| Compound | Symmetry | Case | Functional | Density of states within about 0.4 eV of the Fermi level [states/eV per atom] |
|---|---|---|---|---|
| Ni2Si3 | P63/mmc, #194 | Va(Ni)⁰ defect, calculated in a cell of 40 atoms | GGA-PBEsol | 0.289 |